Calculated properties

rev-vdW-DF2 gives an ordered monolayer of the carboxylic acid C9H18O2 (R-COOH → RCOO* + H*, R = octyl, H* on a surface anion) on pristine m-ZrO2(001) (remark: this kind of calculation missed its lab check; at one density or more, includes a rearrangement of the surface) a molecular surface concentration (2.48 or 3.73, whichever has the lower energy per molecule) of 2.48 molecules/nm².
r2SCAN+rVV10 on rev-vdW-DF2 geometries predicts that an ordered monolayer of the thiol C2H6S (R-SH → RS* + ½ H2, R = ethyl) on unmodified aluminum (111) (remark: this kind of calculation missed its lab check) has a surface density that minimises the energy per adsorbed molecule (3.63, 4.15 and 4.84 compared) of 3.63 molecules/nm².
rev-vdW-DF2 gives an ordered monolayer of the alcohol C10H5F17O (R-OH → RO* + ½ H2, R = 1H,1H,2H,2H-perfluorodecyl) on unmodified tantalum (110) (remark: this kind of calculation missed its lab check) a surface density that minimises the energy per adsorbed molecule (2.61, 3.26 and 3.72 compared) of 3.26 molecules/nm².
r2SCAN+rVV10 on rev-vdW-DF2 geometries gives an ordered monolayer of the sulfonic acid C10H5F17O3S (R-SO3H → RSO3* + H*, R = 1H,1H,2H,2H-perfluorodecyl, H* on a surface anion) on pristine m-HfO2(001) (remark: this kind of calculation missed its lab check; at one density or more, includes a rearrangement of the surface) a surface density that minimises the energy per adsorbed molecule (1.9, 2.53 and 3.79 compared) of 1.90 molecules/nm².
optB88-vdW on rev-vdW-DF2 geometries predicts that an ordered monolayer of the thiol C11H22S (R-SH → RS* + ½ H2, R = undec-10-enyl) on unmodified gold (111) (remark: this kind of calculation missed its lab check; without the metal adatoms that real thiolates bind; without the herringbone reconstruction) has a surface density that minimises the energy per adsorbed molecule (3.92, 4.58 and 5.49 compared) of 4.58 molecules/nm².
r2SCAN+rVV10 on rev-vdW-DF2 geometries predicts that an ordered monolayer of the carboxylic acid C5H10O2 (R-COOH → RCOO* + H*, R = butyl, H* on a surface anion) on clean (10-10) facet of AlN (remark: this kind of calculation missed its lab check) has a surface density that minimises the energy per adsorbed molecule (2.59, 3.24 and 4.32 compared) of 3.24 molecules/nm².
BEEF-vdW on rev-vdW-DF2 geometries gives an ordered monolayer of the amine C18H39N (R-NH2 → RNH2*, R = octadecyl) on unmodified platinum (111) (remark: this kind of calculation missed its lab check) a surface density that minimises the energy per adsorbed molecule (3.75, 4.28 and 5 compared) of 3.75 molecules/nm².
r2SCAN+rVV10 on rev-vdW-DF2 geometries predicts that an ordered monolayer of the amine C6H7N (R-NH2 → RNH2*, R = phenyl) on unmodified iridium (111) (remark: this kind of calculation missed its lab check; at one density or more, not every molecule is bonded to the surface) has a surface density that minimises the energy per adsorbed molecule (3.93, 4.49 and 5.24 compared) of 3.93 molecules/nm².
rev-vdW-DF2 gives an ordered monolayer of the carboxylic acid C7HF5O2 (R-COOH → RCOO* + H*, R = pentafluorophenyl, H* on a surface anion) on uncovered (10-10) surface of hexagonal wurtzite-type ZnO (remark: this kind of calculation missed its lab check) a surface density that minimises the energy per adsorbed molecule (2.39, 2.98 and 3.98 compared) of 2.98 molecules/nm².
BEEF-vdW on rev-vdW-DF2 geometries predicts that an ordered monolayer of the phosphonic acid C7H9O3P (R-PO(OH)2 → RPO3H* + ½ H2, R = benzyl) on clean (110) facet of RuAl (remark: this kind of calculation missed its lab check; r2SCAN+rVV10's magnetism here may be an artefact) has a molecular surface concentration (3.19 or 3.99, whichever has the lower energy per molecule) of 3.99 molecules/nm².
r2SCAN+rVV10 on rev-vdW-DF2 geometries gives an ordered monolayer of the carboxylic acid C3H6O2 (R-COOH → RCOO* + ½ H2, R = ethyl) on unmodified silver (111) (remark: this kind of calculation missed its lab check) a surface density that minimises the energy per adsorbed molecule (3.97, 4.63 and 5.56 compared) of 5.56 molecules/nm².
BEEF-vdW on rev-vdW-DF2 geometries predicts that an ordered monolayer of the thiol C10H5F17S (R-SH → RS* + ½ H2, R = 1H,1H,2H,2H-perfluorodecyl) on unmodified copper (110) (remark: this kind of calculation missed its lab check; without the metal adatoms that real thiolates bind) has a surface density that minimises the energy per adsorbed molecule (2.79, 3.19 and 3.72 compared) of 3.72 molecules/nm².
rev-vdW-DF2 predicts that an ordered monolayer of C6H6O (R-OH → RO* + H*, R = phenyl, H* on a surface anion) on unpassivated (0001) face of hexagonal La2O3 (remark: this kind of calculation missed its lab check; at one density or more, includes a rearrangement of the surface) has a surface density that minimises the energy per adsorbed molecule (2.99, 3.74 and 4.99 compared) of 3.74 molecules/nm².
r2SCAN+rVV10 on rev-vdW-DF2 geometries predicts that an ordered monolayer of the sulfonic acid C18H38O3S (R-SO3H → RSO3* + H*, R = octadecyl, H* on a surface anion) on clean (100) facet of MgO (remark: this kind of calculation missed its lab check) has a surface density that minimises the energy per adsorbed molecule (3.25, 3.79 and 4.55 compared) of 4.55 molecules/nm².
r2SCAN+rVV10 on rev-vdW-DF2 geometries predicts that an ordered monolayer of the thiol C6HF5S (R-SH → RS* + H*, R = pentafluorophenyl, H* on a surface anion) on bare GaN(10-10) (remark: this kind of calculation missed its lab check) has a surface density that minimises the energy per adsorbed molecule (2.43, 3.04 and 4.06 compared) of 3.04 molecules/nm².
optB88-vdW on rev-vdW-DF2 geometries predicts that an ordered monolayer of the phosphonic acid C4H11O3P (R-PO(OH)2 → RPO3H* + ½ H2, R = butyl) on clean (110) facet of NiAl (remark: this kind of calculation missed its lab check) has a molecular surface concentration (3.46 or 4.33, whichever has the lower energy per molecule) of 4.33 molecules/nm².